DFT results

1. thermal ALD of Ru on Ru(0001) using Ru(DMPD)2 and NH3, doses: 10 Pa for 2 s then 100 Pa for 10 s, with 5 s purges, dmpd: 2,4-dimethylpentadienyl: a mean-field microkinetic model on rev-vdW-DF2 (worse than guessing on published processes) (remark: this model missed its lab check; the model has no sink for the precursor's carbon, so any that stays limits growth; no growth of Ru, with solid C favoured; that may be false, as this functional puts deposition too far uphill) net Ru gain per ALD cycle at a substrate temperature of 100 °C 0.00 atoms/nm², net Ru gain per ALD cycle at a substrate temperature of 200 °C 0.00 atoms/nm², net Ru gain per ALD cycle at a substrate temperature of 300 °C 0.00 atoms/nm²